Calculated properties

compound & symmetry & system & theory & remark & result \\
\hline
TaSnTe4 & P2/m & sheet, 1 layer & PBE+D3(BJ) & - & energy of formation -0.06 eV/atom \\
Be$_{4}$CuCd & F$\bar{4}$3m & - & PBE & doubtful & density of states within about 0.4 eV of the Fermi level 0.154 states/eV per atom \\